Calculations on MgAg2Au (space group F-43m) with r²SCAN yield a states at the Fermi level per eV per atom of its element (Ag 4d) of 0.035 and a states at the Fermi level per eV per atom of its element (Au 5d) of 0.051.